monoclinic HfO2 (P21/c), La on Hf's site next to interstitial H, net spin 1 μB at charge -1 and 0 μB at charge -2, in a metastable form at charge -1 by HSE06 hybrid DFT (remark: one charge is never the lowest (negative U)) → generalised configuration coordinate offset ΔQ between the -1 and -2 charge states 4.99 amu^½ Å, largest shift in atomic position between the relaxed -1 and -2 charge states 0.59 Å